Relaxed structures from a DFT study of Si2H6 adsorbed on Si-terminated tetragonal WSi2(112) precovered with 4.0 N(CH3)2 per nm²

They can include metastable forms and reference structures, such as a clean host or a free molecule. Learned potentials proposed many of the starting structures, and made any amorphous part.

A slab (C10H36N5Si62W24), relaxed in rev-vdW-DF2 with the first 48 atoms held:
137
Lattice="12.8777 0 0 -3.2607 9.6582 0 0 0 30" pbc="T T F"
Si 3.079 3.092 6
Si 9.518 3.092 6
Si -0.154 6.311 6
Si 6.285 6.311 6
Si 3.051 9.531 6
Si 9.49 9.531 6
Si 5.51 2.3 6.67
Si 11.949 2.3 6.67
Si 2.276 5.519 6.67
Si 8.715 5.519 6.67
Si -0.957 8.739 6.67
Si 5.482 8.739 6.67
W 1.479 1.485 7.321
W 7.918 1.485 7.321
W 4.685 4.705 7.321
W 11.124 4.705 7.321
W 1.451 7.924 7.321
W 7.89 7.924 7.321
Si 3.887 0.671 7.973
Si 10.326 0.671 7.973
Si 0.654 3.89 7.973
Si 7.093 3.89 7.973
Si 3.86 7.109 7.973
Si 10.299 7.109 7.973
Si 3.085 3.098 8.643
Si 9.524 3.098 8.643
Si -0.148 6.317 8.643
Si 6.29 6.317 8.643
Si 3.057 9.537 8.643
Si 9.496 9.537 8.643
W 5.493 2.283 9.294
W 11.932 2.283 9.294
W 2.26 5.503 9.294
W 8.699 5.503 9.294
W -0.973 8.722 9.294
W 5.465 8.722 9.294
Si 1.462 1.468 9.946
Si 7.901 1.468 9.946
Si 4.668 4.688 9.946
Si 11.107 4.688 9.946
Si 1.435 7.907 9.946
Si 7.874 7.907 9.946
Si 3.893 0.676 10.616
Si 10.332 0.676 10.616
Si 0.66 3.896 10.616
Si 7.099 3.896 10.616
Si 3.866 7.115 10.616
Si 10.304 7.115 10.616
W 3.05 9.537 11.246
W 3.085 3.095 11.255
W 9.517 3.1 11.272
W -0.149 6.316 11.261
W 6.289 6.31 11.256
W 9.496 9.536 11.265
Si 5.514 2.302 11.869
Si 11.943 2.304 11.891
Si 2.283 5.512 11.879
Si 8.708 5.528 11.886
Si -0.965 8.739 11.879
Si 5.492 8.742 11.876
Si 1.461 1.46 12.769
Si 7.895 1.463 12.78
Si 4.647 4.687 12.782
Si 11.111 4.678 12.789
Si 1.427 7.899 12.759
Si 7.859 7.889 12.824
W 10.336 0.683 13.149
W 0.681 3.909 13.148
W 3.882 7.145 13.136
W 3.908 0.689 13.163
W 7.115 3.918 13.171
W 10.33 7.132 13.163
Si 3.01 9.498 13.832
Si 9.523 3.049 13.879
Si 3.018 3.063 13.873
Si -0.165 6.254 13.863
Si 6.237 6.283 13.865
Si 9.458 9.485 13.864
Si 5.518 2.36 14.335
Si -0.727 2.212 14.531
Si 8.861 5.511 14.514
Si 2.315 5.657 14.492
Si -0.798 8.686 14.51
Si 5.443 8.875 14.509
N 2.472 5.455 16.224
H 4.529 5.943 16.225
N -0.697 8.618 16.246
N 5.253 9.009 16.235
N 12.104 2.217 16.284
N 8.634 5.565 16.251
H 8.908 7.659 16.3
H 10.245 0.531 16.398
H 3.624 0.773 16.373
H 11.02 4.032 16.371
H -1.695 6.768 16.45
H 3.398 7.999 16.368
H 0.438 0.504 16.519
H 8.123 3.53 16.493
H 0.513 4.764 16.516
H 4.161 4.27 16.73
C 3.811 5.324 16.781
H 1.774 3.577 16.938
H 6.831 4.671 16.948
C 8.391 6.867 16.863
H 7.307 7.109 16.871
C 9.398 0.197 17.013
C 11.353 3.212 17.026
C 7.929 4.508 16.956
C 1.51 4.656 16.958
C 4.059 8.638 16.971
C 0.075 9.582 17.009
C -0.096 1.252 17.126
C -1.128 7.491 17.055
H 3.489 9.544 17.263
H 8.861 1.095 17.381
H 0.998 9.12 17.415
H 5.643 2.213 17.49
H 10.452 2.772 17.498
H -0.255 6.974 17.498
H 12.073 0.717 17.79
H 0.652 1.75 17.775
H -0.912 3.65 17.837
H 3.819 5.635 17.842
H 2.746 0.306 17.863
H 8.754 6.878 17.907
H -1.775 7.83 17.887
H 4.321 8.094 17.898
H 6.524 9.315 17.9
H 8.259 4.472 18.012
H 1.472 4.98 18.015
Si 5.299 2.413 18.935
H 3.811 2.468 19.068
H 5.859 3.725 19.381
H 2.327 9.023 19.861
H 7.656 0.608 20.109
Si 6.171 0.682 20.256
H 5.848 0.93 21.694

A slab (C10H36N5Si62W24), relaxed in rev-vdW-DF2 with the first 48 atoms held:
137
Lattice="12.8777 0 0 -3.2607 9.6582 0 0 0 30" pbc="T T F"
Si 3.079 3.092 6
Si 9.518 3.092 6
Si -0.154 6.311 6
Si 6.285 6.311 6
Si 3.051 9.531 6
Si 9.49 9.531 6
Si 5.51 2.3 6.67
Si 11.949 2.3 6.67
Si 2.276 5.519 6.67
Si 8.715 5.519 6.67
Si -0.957 8.739 6.67
Si 5.482 8.739 6.67
W 1.479 1.485 7.321
W 7.918 1.485 7.321
W 4.685 4.705 7.321
W 11.124 4.705 7.321
W 1.451 7.924 7.321
W 7.89 7.924 7.321
Si 3.887 0.671 7.973
Si 10.326 0.671 7.973
Si 0.654 3.89 7.973
Si 7.093 3.89 7.973
Si 3.86 7.109 7.973
Si 10.299 7.109 7.973
Si 3.085 3.098 8.643
Si 9.524 3.098 8.643
Si -0.148 6.317 8.643
Si 6.29 6.317 8.643
Si 3.057 9.537 8.643
Si 9.496 9.537 8.643
W 5.493 2.283 9.294
W 11.932 2.283 9.294
W 2.26 5.503 9.294
W 8.699 5.503 9.294
W -0.973 8.722 9.294
W 5.465 8.722 9.294
Si 1.462 1.468 9.946
Si 7.901 1.468 9.946
Si 4.668 4.688 9.946
Si 11.107 4.688 9.946
Si 1.435 7.907 9.946
Si 7.874 7.907 9.946
Si 3.893 0.676 10.616
Si 10.332 0.676 10.616
Si 0.66 3.896 10.616
Si 7.099 3.896 10.616
Si 3.866 7.115 10.616
Si 10.304 7.115 10.616
W 3.05 9.537 11.246
W 3.086 3.095 11.254
W 9.517 3.1 11.272
W -0.149 6.315 11.261
W 6.289 6.31 11.256
W 9.496 9.537 11.265
Si 5.514 2.303 11.869
Si 11.943 2.304 11.891
Si 2.283 5.512 11.879
Si 8.709 5.528 11.885
Si -0.965 8.739 11.879
Si 5.492 8.742 11.876
Si 1.461 1.46 12.769
Si 7.895 1.462 12.78
Si 4.648 4.687 12.782
Si 11.11 4.678 12.792
Si 1.427 7.899 12.759
Si 7.86 7.889 12.823
W 10.336 0.683 13.149
W 0.681 3.909 13.148
W 3.882 7.144 13.137
W 3.908 0.689 13.163
W 7.115 3.919 13.172
W 10.33 7.132 13.162
Si 3.01 9.497 13.833
Si 9.523 3.049 13.879
Si 3.02 3.062 13.871
Si -0.163 6.255 13.863
Si 6.238 6.284 13.866
Si 9.458 9.485 13.864
Si 5.523 2.355 14.334
Si -0.732 2.214 14.531
Si 8.858 5.517 14.514
Si 2.323 5.647 14.492
Si -0.796 8.684 14.51
Si 5.447 8.871 14.509
N 2.483 5.434 16.224
H 4.54 5.925 16.222
N -0.694 8.62 16.246
N 5.254 9.006 16.235
N 12.094 2.219 16.284
N 8.638 5.577 16.251
H 8.961 7.664 16.301
H 10.225 0.558 16.397
H 3.57 0.808 16.371
H 11.014 4.036 16.367
H 3.414 7.968 16.366
H 0.423 0.503 16.523
H 8.09 3.552 16.495
H 0.529 4.724 16.511
H -1.642 6.745 16.457
H 4.176 4.248 16.716
C 3.824 5.301 16.776
H 1.801 3.542 16.919
C 8.43 6.883 16.866
H 7.352 7.15 16.883
C 9.382 0.212 17.012
C 11.344 3.216 17.024
C 7.922 4.534 16.963
C 1.528 4.62 16.951
H 6.827 4.718 16.968
C 4.067 8.612 16.971
C 0.057 9.604 17.005
C -0.111 1.252 17.128
C -1.08 7.477 17.055
H 3.485 9.508 17.269
H 8.828 1.103 17.375
H 1 9.171 17.397
H 5.695 2.192 17.493
H 10.44 2.779 17.494
H -0.184 6.977 17.475
H 12.055 0.719 17.79
H 0.636 1.748 17.78
H -0.921 3.654 17.835
H 3.835 5.604 17.839
H 2.726 0.305 17.869
H 8.801 6.885 17.908
H -1.716 7.794 17.903
H 4.339 8.067 17.894
H 6.515 9.341 17.902
H 8.263 4.488 18.014
H 1.488 4.932 18.011
Si 5.336 2.385 18.934
H 3.848 2.461 19.049
H 5.909 3.685 19.398
H 2.311 8.984 19.844
H 7.651 0.541 20.135
Si 6.165 0.634 20.256
H 5.822 0.877 21.69

A slab (C10H36N5Si62W24), relaxed in rev-vdW-DF2 with the first 48 atoms held:
137
Lattice="12.8777 0 0 -3.2607 9.6582 0 0 0 30" pbc="T T F"
Si 3.079 3.092 6
Si 9.518 3.092 6
Si -0.154 6.311 6
Si 6.285 6.311 6
Si 3.051 9.531 6
Si 9.49 9.531 6
Si 5.51 2.3 6.67
Si 11.949 2.3 6.67
Si 2.276 5.519 6.67
Si 8.715 5.519 6.67
Si -0.957 8.739 6.67
Si 5.482 8.739 6.67
W 1.479 1.485 7.321
W 7.918 1.485 7.321
W 4.685 4.705 7.321
W 11.124 4.705 7.321
W 1.451 7.924 7.321
W 7.89 7.924 7.321
Si 3.887 0.671 7.973
Si 10.326 0.671 7.973
Si 0.654 3.89 7.973
Si 7.093 3.89 7.973
Si 3.86 7.109 7.973
Si 10.299 7.109 7.973
Si 3.085 3.098 8.643
Si 9.524 3.098 8.643
Si -0.148 6.317 8.643
Si 6.29 6.317 8.643
Si 3.057 9.537 8.643
Si 9.496 9.537 8.643
W 5.493 2.283 9.294
W 11.932 2.283 9.294
W 2.26 5.503 9.294
W 8.699 5.503 9.294
W -0.973 8.722 9.294
W 5.465 8.722 9.294
Si 1.462 1.468 9.946
Si 7.901 1.468 9.946
Si 4.668 4.688 9.946
Si 11.107 4.688 9.946
Si 1.435 7.907 9.946
Si 7.874 7.907 9.946
Si 3.893 0.676 10.616
Si 10.332 0.676 10.616
Si 0.66 3.896 10.616
Si 7.099 3.896 10.616
Si 3.866 7.115 10.616
Si 10.304 7.115 10.616
W 3.05 9.537 11.246
W 3.085 3.095 11.256
W 9.517 3.1 11.271
W -0.149 6.316 11.261
W 6.288 6.31 11.256
W 9.496 9.536 11.265
Si 5.514 2.302 11.869
Si 11.943 2.304 11.891
Si 2.284 5.511 11.88
Si 8.707 5.529 11.886
Si -0.965 8.74 11.879
Si 5.493 8.741 11.878
Si 1.461 1.459 12.77
Si 7.894 1.464 12.78
Si 4.646 4.688 12.782
Si 11.111 4.679 12.784
Si 1.427 7.9 12.757
Si 7.858 7.889 12.828
W 0.68 3.909 13.147
W 3.882 7.146 13.136
W 3.908 0.689 13.164
W 10.336 0.683 13.15
W 7.114 3.918 13.168
W 10.331 7.133 13.165
Si 3.009 9.501 13.833
Si 9.524 3.05 13.876
Si 3.015 3.066 13.876
Si -0.169 6.255 13.862
Si 6.235 6.282 13.866
Si 9.457 9.485 13.865
Si 5.506 2.372 14.335
Si -0.724 2.212 14.531
Si 8.87 5.497 14.511
Si 2.293 5.679 14.489
Si -0.803 8.695 14.511
Si 5.433 8.887 14.515
N 2.438 5.488 16.222
N 8.629 5.532 16.248
H 4.508 5.912 16.225
N -0.703 8.62 16.245
N 5.253 9.018 16.241
N 12.117 2.216 16.284
H 8.787 7.638 16.307
H 10.265 0.51 16.4
H 3.733 0.702 16.375
H 11.017 4.02 16.385
H -1.802 6.829 16.439
H 3.388 8.03 16.385
H 0.47 0.515 16.508
H 8.209 3.473 16.468
H 0.451 4.887 16.525
H 4.088 4.256 16.747
C 3.769 5.321 16.785
C 7.969 4.438 16.938
H 6.863 4.55 16.92
C 8.307 6.816 16.86
H 7.211 6.999 16.852
C 9.432 0.162 17.026
C 11.364 3.202 17.035
H 1.66 3.651 16.961
C 1.444 4.741 16.967
C 4.071 8.638 16.994
C 0.102 9.549 17.018
C -0.071 1.253 17.12
C -1.238 7.542 17.057
H 3.525 9.54 17.338
H 8.917 1.051 17.445
H 10.472 2.752 17.515
H 0.974 9.036 17.471
H -0.419 6.996 17.565
H 5.753 2.313 17.689
H 2.768 0.334 17.839
H 12.106 0.707 17.783
H 0.673 1.756 17.771
H -0.897 3.644 17.841
H 3.783 5.645 17.841
H -1.914 7.936 17.84
H 8.652 6.844 17.91
H 4.348 8.054 17.893
H 6.577 9.241 17.879
H 8.298 4.405 17.993
H 1.421 5.081 18.02
H 3.688 2.579 18.94
Si 5.17 2.434 19.062
H 5.862 5.54 19.46
H 5.461 1.175 19.814
Si 6.05 4.271 20.226
H 7.509 4.085 20.487
H 5.352 4.405 21.541

A slab (C10H36N5Si62W24), relaxed in rev-vdW-DF2 with the first 48 atoms held:
137
Lattice="12.8777 0 0 -3.2607 9.6582 0 0 0 30" pbc="T T F"
Si 3.079 3.092 6
Si 9.518 3.092 6
Si -0.154 6.311 6
Si 6.285 6.311 6
Si 3.051 9.531 6
Si 9.49 9.531 6
Si 5.51 2.3 6.67
Si 11.949 2.3 6.67
Si 2.276 5.519 6.67
Si 8.715 5.519 6.67
Si -0.957 8.739 6.67
Si 5.482 8.739 6.67
W 1.479 1.485 7.321
W 7.918 1.485 7.321
W 4.685 4.705 7.321
W 11.124 4.705 7.321
W 1.451 7.924 7.321
W 7.89 7.924 7.321
Si 3.887 0.671 7.973
Si 10.326 0.671 7.973
Si 0.654 3.89 7.973
Si 7.093 3.89 7.973
Si 3.86 7.109 7.973
Si 10.299 7.109 7.973
Si 3.085 3.098 8.643
Si 9.524 3.098 8.643
Si -0.148 6.317 8.643
Si 6.29 6.317 8.643
Si 3.057 9.537 8.643
Si 9.496 9.537 8.643
W 5.493 2.283 9.294
W 11.932 2.283 9.294
W 2.26 5.503 9.294
W 8.699 5.503 9.294
W -0.973 8.722 9.294
W 5.465 8.722 9.294
Si 1.462 1.468 9.946
Si 7.901 1.468 9.946
Si 4.668 4.688 9.946
Si 11.107 4.688 9.946
Si 1.435 7.907 9.946
Si 7.874 7.907 9.946
Si 3.893 0.676 10.616
Si 10.332 0.676 10.616
Si 0.66 3.896 10.616
Si 7.099 3.896 10.616
Si 3.866 7.115 10.616
Si 10.304 7.115 10.616
W -0.156 6.319 11.246
W 3.084 3.095 11.258
W 9.517 3.1 11.262
W 6.29 6.312 11.274
W 3.055 9.537 11.264
W 9.494 9.534 11.254
Si 5.511 2.298 11.866
Si 11.958 2.299 11.878
Si 2.277 5.522 11.877
Si 8.716 5.515 11.886
Si -0.958 8.739 11.881
Si 5.483 8.741 11.884
Si 1.442 1.462 12.803
Si 7.903 1.467 12.768
Si 4.652 4.694 12.772
Si 11.084 4.683 12.785
Si 1.412 7.897 12.796
Si 7.864 7.915 12.775
W 10.354 0.698 13.141
W 0.675 3.927 13.14
W 3.871 7.121 13.147
W 3.908 0.693 13.169
W 7.12 3.912 13.174
W 10.312 7.133 13.159
Si -0.231 6.291 13.839
Si 3.007 3.097 13.867
Si 9.484 3.067 13.874
Si 6.235 6.323 13.876
Si 3.024 9.488 13.86
Si 9.424 9.51 13.866
Si 5.444 2.432 14.319
Si 11.944 2.475 14.489
Si 2.182 5.718 14.507
Si 8.675 5.683 14.517
Si -1.004 8.889 14.524
Si 5.457 8.887 14.515
N 12.072 2.322 16.218
N 2.046 5.859 16.243
H 1.191 3.012 16.272
N 8.669 5.444 16.254
H 10.765 5.634 16.342
N -1.009 8.926 16.267
N 5.464 8.945 16.268
H 4.078 0.309 16.367
H 7.268 0.807 16.381
H 0.139 4.966 16.419
H 3.851 6.935 16.378
H 10.171 1.46 16.458
H 6.612 5.009 16.455
H 7.108 7.63 16.47
H 10.041 7.898 16.495
H 4.598 3.154 16.834
C 0.498 2.393 16.86
H 7.695 3.67 16.924
C 7.573 4.776 16.935
C 9.944 5.17 16.904
C 2.918 6.792 16.939
C 7.867 0.16 17.043
H 0.946 1.388 16.953
C 11.131 1.531 16.985
H 10.142 4.081 16.952
C 0.804 5.647 16.968
C 0.042 9.564 17.036
H 11.505 0.499 17.14
H 0.269 6.605 17.117
H 2.434 7.782 17.053
C 6.313 8.09 17.076
C -2.045 8.353 17.107
H 2.901 0.737 17.649
H 5.739 7.276 17.564
H 8.462 0.818 17.706
H 0.516 8.846 17.733
H 3.91 9.249 17.689
H -1.628 7.578 17.777
H -2.503 9.128 17.752
H 0.407 2.827 17.872
H 9.948 5.565 17.937
H 6.8 8.673 17.881
H 10.965 1.985 17.981
H 7.529 5.106 17.989
H 1.004 5.21 17.964
H 3.159 6.418 17.951
Si 4.352 3.435 18.286
H 2.892 3.302 18.573
H 4.771 4.836 18.59
H 5.3 0.553 19.352
H 7.057 2.22 19.448
Si 5.595 1.987 19.649
H 5.274 2.244 21.086

A slab (C10H36N5Si62W24), relaxed in rev-vdW-DF2 with the first 48 atoms held:
137
Lattice="12.8777 0 0 -3.2607 9.6582 0 0 0 30" pbc="T T F"
Si 3.079 3.092 6
Si 9.518 3.092 6
Si -0.154 6.311 6
Si 6.285 6.311 6
Si 3.051 9.531 6
Si 9.49 9.531 6
Si 5.51 2.3 6.67
Si 11.949 2.3 6.67
Si 2.276 5.519 6.67
Si 8.715 5.519 6.67
Si -0.957 8.739 6.67
Si 5.482 8.739 6.67
W 1.479 1.485 7.321
W 7.918 1.485 7.321
W 4.685 4.705 7.321
W 11.124 4.705 7.321
W 1.451 7.924 7.321
W 7.89 7.924 7.321
Si 3.887 0.671 7.973
Si 10.326 0.671 7.973
Si 0.654 3.89 7.973
Si 7.093 3.89 7.973
Si 3.86 7.109 7.973
Si 10.299 7.109 7.973
Si 3.085 3.098 8.643
Si 9.524 3.098 8.643
Si -0.148 6.317 8.643
Si 6.29 6.317 8.643
Si 3.057 9.537 8.643
Si 9.496 9.537 8.643
W 5.493 2.283 9.294
W 11.932 2.283 9.294
W 2.26 5.503 9.294
W 8.699 5.503 9.294
W -0.973 8.722 9.294
W 5.465 8.722 9.294
Si 1.462 1.468 9.946
Si 7.901 1.468 9.946
Si 4.668 4.688 9.946
Si 11.107 4.688 9.946
Si 1.435 7.907 9.946
Si 7.874 7.907 9.946
Si 3.893 0.676 10.616
Si 10.332 0.676 10.616
Si 0.66 3.896 10.616
Si 7.099 3.896 10.616
Si 3.866 7.115 10.616
Si 10.304 7.115 10.616
W 3.05 9.536 11.247
W 3.085 3.095 11.255
W 9.517 3.1 11.272
W -0.149 6.316 11.262
W 6.288 6.31 11.256
W 9.496 9.536 11.265
Si 5.515 2.302 11.868
Si 11.943 2.304 11.89
Si 2.283 5.511 11.88
Si 8.708 5.528 11.886
Si -0.965 8.739 11.878
Si 5.491 8.742 11.876
Si 1.461 1.459 12.77
Si 7.895 1.462 12.782
Si 4.646 4.687 12.78
Si 11.111 4.68 12.788
Si 1.427 7.9 12.759
Si 7.858 7.888 12.825
W 10.336 0.683 13.149
W 0.679 3.909 13.146
W 3.882 7.144 13.138
W 3.908 0.689 13.161
W 7.114 3.918 13.169
W 10.33 7.133 13.165
Si 3.011 9.498 13.836
Si 3.015 3.066 13.873
Si 9.524 3.051 13.878
Si -0.167 6.256 13.865
Si 6.236 6.281 13.865
Si 9.456 9.487 13.864
Si 5.512 2.366 14.332
Si -0.728 2.216 14.53
Si 8.859 5.509 14.515
Si 2.298 5.668 14.494
Si -0.814 8.703 14.505
Si 5.452 8.868 14.509
N 2.437 5.474 16.229
H 4.533 5.748 16.211
N -0.714 8.659 16.24
N 5.276 8.992 16.234
H 3.724 0.741 16.323
N 12.112 2.223 16.284
N 8.62 5.563 16.251
H 8.79 7.668 16.283
H 10.241 0.553 16.387
H 11.015 4.029 16.381
H 3.464 7.911 16.382
H 0.46 0.52 16.51
H 8.204 3.507 16.509
H 0.418 4.99 16.543
H -1.803 6.867 16.474
H 3.998 4.136 16.772
C 3.758 5.222 16.788
C 8.313 6.856 16.852
H 7.218 7.045 16.856
C 9.417 0.183 17.013
C 11.356 3.21 17.032
H 1.558 3.692 16.988
C 7.968 4.479 16.966
H 6.862 4.591 16.964
C 1.403 4.792 16.983
C 4.116 8.555 16.988
C 0.101 9.6 16.985
C -0.085 1.256 17.121
C -1.244 7.597 17.076
H 3.52 9.428 17.323
H 8.867 1.058 17.416
H 0.98 9.093 17.431
H 10.46 2.76 17.506
H 5.541 2.034 17.603
H -0.422 7.069 17.599
H 2.779 0.401 17.807
H 12.085 0.709 17.777
H 0.654 1.755 17.78
H -0.909 3.648 17.842
H 3.805 5.564 17.838
H -1.922 8.005 17.85
H 8.673 6.894 17.896
H 4.422 7.994 17.891
H 6.577 9.29 17.877
H 8.308 4.464 18.018
H 1.4 5.145 18.032
Si 5.863 2.201 19.055
H 7.348 2.271 19.202
H 5.28 3.495 19.526
H 2.305 8.776 19.865
H 3.553 0.389 20.339
Si 5.046 0.429 20.358
H 5.493 0.611 21.772
